When Tl₂DyScS₄ (P2/m) is calculated with r2SCAN meta-GGA, the energy separation ΔE to the next valence band is 0.89 eV.
When C₁₄H₂₆N₄ (P-1) is calculated with r2SCAN+rVV10, the energy separation ΔE to the next valence band is 1.66 eV.
When Cs3YF6 (P21/c) is calculated with r2SCAN meta-GGA, the energy separation ΔE to the next valence band is 0.00 eV.
When AgH₂As₃O₉ (P-1) is calculated with r2SCAN meta-GGA, the energy separation ΔE to the next valence band is 0.17 eV.
We ran r2SCAN+rVV10 on C16H18NPS2 (P-1) and found that its energy separation ΔE to the next valence band is 0.00 eV.
We ran r2SCAN+rVV10 on CsLiTiCl₆ (P312) and found that its energy separation ΔE to the next valence band is 0.00 eV.
We ran r2SCAN+rVV10 on HfGeS₃ (Pnma) and found that its energy separation ΔE to the next valence band is 0.00 eV.
When Sr₂YAgS₄ (P2/m) is calculated with r2SCAN meta-GGA, the energy separation ΔE to the next valence band is 0.34 eV.
When CsRh(SeO₄)₂ (P-3) is calculated with r2SCAN meta-GGA, the energy separation ΔE to the next valence band is 0.29 eV.
We ran r2SCAN meta-GGA on KP4N7 (Pnma) and found that its energy separation ΔE to the next valence band is 0.00 eV.
We ran r2SCAN+rVV10 on Pb2SnCl8 (C2/m) and found that its energy separation ΔE to the next valence band is 0.00 eV.
When Cd₂ScSbO₆ (R3) is calculated with r2SCAN meta-GGA, the energy separation ΔE to the next valence band is 0.00 eV.